Computed values

RPBE//rev-vdW-DF2 run on formation of OH* and H* from H2O* on the Rh(111) slab with Cp preadsorbed at a surface density of 1.9 nm⁻², cell cross-section 1.57 nm^2 (remark: not checked against measurements) finished: reaction energy (each species adsorbed separately) = 0.28 eV
rev-vdW-DF2 run on elementary step NHN* + * → NH* + N* on Ir(100) (remark: not checked against measurements) finished: reaction energy (each species adsorbed separately) = -0.38 eV